Computed values

hybrid DFT (HSE06) predicts that USc2O6 (space group P4_2/mnm) has a calculated E_g^dir of 3.85 eV, a calculated electronic band gap E_g with SOC included of 3.56 eV and a calculated minimum direct band gap with spin-orbit coupling of 3.63 eV. hybrid DFT (HSE06) gives ZnLi2Na2TeO6 (space group C2) a calculated E_g^dir of 4.58 eV, a calculated electronic band gap E_g with SOC included of 4.44 eV and a calculated minimum direct band gap with spin-orbit coupling of 4.59 eV. hybrid DFT (HSE06) predicts that TlCu2InS4 (space group I-4) has a calculated E_g^dir of 0.48 eV, a calculated electronic band gap E_g with SOC included of 0.48 eV and a calculated minimum direct band gap with spin-orbit coupling of 0.48 eV. hybrid DFT (HSE06) predicts that MnFe3S4 (space group P-43m) has a calculated E_g^dir of 2.59 eV. hybrid DFT (HSE06) gives NH4CuPO4·H2O (space group Pmn2_1) a calculated E_g^dir of 3.13 eV. hybrid DFT (HSE06) predicts that NpCeLi2S4 (space group P2/m) has a calculated E_g^dir of 1.44 eV. hybrid DFT (HSE06) gives Rb3CaAs2O8 (space group C2/m) a calculated E_g^dir of 2.54 eV. hybrid DFT (HSE06) gives PtC4N2H16Cl6 (space group Immm) a calculated E_g^dir of 3.58 eV, a calculated electronic band gap E_g with SOC included of 3.46 eV and a calculated minimum direct band gap with spin-orbit coupling of 3.47 eV.